DFT results

non-crystalline InGaZnO4, O atom (bonded to 2 Ga and 1 Zn; 2.83 Å from the defect) at interstitial H (charge -1; as H on metal; nearest metals Zn at 1.6 Å, In at 2.1 Å, Zn at 2.8 Å, In at 3.0 Å and Ga at 3.3 Å); r²SCAN (remark: such values missed their lab check; a learned potential made the glass; usually not the lowest form at this charge); nuclear quadrupole coupling constant C_Q of ¹⁷O: -3.46 MHz; EFG asymmetry parameter η: 0.78